Calculated properties

Q: What does r²SCAN give for MgHgZn2S4 (#82)?
A: The volumetric mass density is 4.62 g/cc, the decomposition energy ΔEd (compound minus competing phases) is 23 meV per atom and the cohesion energy is 3.05 eV/atom.

Task: estimate the r²SCAN result for MnIrSi (#62).
Answer: volumetric mass density 10.71 g/cc, decomposition energy ΔEd (compound minus competing phases) -124 meV per atom, cohesion energy 5.71 eV/atom and electronic DOS g(EF) 0.05 per eV per atom

Q: What does r2SCAN+rVV10 give for As4Te3S3 (#26)?
A: The volumetric mass density is 5.08 g/cc, the decomposition energy ΔEd (compound minus competing phases) is 99 meV per atom, the cohesion energy is 2.90 eV/atom and the electronic DOS g(EF) is 0.04 per eV per atom.

Task: estimate the r2SCAN+rVV10 result for Sc2OsSn (#11).
Answer: volumetric mass density 8.58 g/cc, cohesion energy 5.63 eV/atom and electronic DOS g(EF) 0.689 per eV per atom